Calculated properties

Task: estimate the r2SCAN+D3(BJ) result for Rb2Sb2SSe3 in P1 (remark: doubtful: it includes the strain energy of another functional's geometry).
Answer: energy of formation -0.83 eV per atom

Q: What does AM05 give for K2PbI4 in C2/m?
A: The energy of formation is -1.33 eV per atom.

Task: estimate the r2SCAN+SOC result for TaSi3C4 in P3m1 (remark: doubtful: it includes the strain energy of another functional's geometry).
Answer: energy of formation -0.16 eV per atom

Task: estimate the DFT-PBEsol result for InGa3Al2N6 in C222.
Answer: energy of formation -0.74 eV per atom

Task: estimate the BEEF-vdW result for B8CaNb2Sr in Immm.
Answer: energy of formation -0.46 eV per atom

Q: What does DFT-r2SCAN give for Gd4Pd3PtBi4 in P-43m?
A: The energy of formation is -1.04 eV per atom.

Q: What does PBEsol+D3 give for Al2Ba2O5 in I-42m?
A: The energy of formation is -3.04 eV per atom.

Task: estimate the DFT (LDA) result for AuGaTe2 in I-42d.
Answer: energy of formation -0.20 eV per atom

Task: estimate the BEEF-vdW result for Ba6Cu2AuBi3 in Immm.
Answer: energy of formation -0.70 eV per atom

Task: estimate the DFT-r2SCAN result for CdPbSn2Te4 in P2/m.
Answer: energy of formation -0.35 eV per atom

Task: estimate the vdW-DF3-opt1 result for stannite-type Cu2HgS4Sn.
Answer: energy of formation -0.39 eV per atom

Task: estimate the SOGGA result for WAlSe2S2 in Cmmm.
Answer: energy of formation -0.44 eV per atom

Task: estimate the DFT (LDA) result for AsLi2Mg2Sb in P4mm.
Answer: energy of formation -0.57 eV per atom

Q: What does DFT-r2SCAN give for Pb4SeSn2Te5 in P3m1?
A: The energy of formation is -0.45 eV per atom.

Q: What does r2SCAN+SOC give for Ga4HgP4S in R3m (remark: doubtful: it includes the strain energy of another functional's geometry)?
A: The energy of formation is -0.48 eV per atom.

Q: What does rSCAN give for CHf2N3Ti2 in Imm2 (remark: doubtful: it includes the strain energy of another functional's geometry)?
A: The energy of formation is -1.79 eV per atom.